First-principles data

With r²SCAN+rVV10, we obtain for a free-standing (011) film of 8 cation layers cut from polar orthorhombic (Pca21) ZrO2 (polar axis c, at -3% biaxial strain, bare) (remark: not checked against measurements; it may have no barrier to the lower form; only metastable; the k-mesh can miss a band edge) an ionization energy I at the face with positive polarization charge of 5.07 eV, an IP (P⁻ surface) of 6.35 eV, an electron affinity (positive polarization face) of 3.22 eV, an EA of the negatively polarized surface of 4.50 eV and a computed energy gap (counting any surface states) of 1.86 eV.